DFT results

| crystal | symmetry | functional | remark | result |
|---|---|---|---|---|
| TiRh5 | Cmmm | DFT-r2SCAN | - | bulk modulus 259 GPa |
| Zr4As3 | I-43d | r2SCAN+rVV10 | - | density 7.26 g/cm³; energy above competing phases 55 meV/atom; cohesive energy 5.94 eV/atom; states at Fermi level 0.61 per eV per atom |
| Mg2ZnSe2S | Cmc21 | r2SCANh | - | magnetic moment 0.00 μB/atom |
| Mg2TeO5 | C2/c | r2SCAN+U, scaled to measurement | relaxed in a mixed state, so perhaps too high | energy of Mn²⁺'s emission from r2SCAN+U 1.67 eV |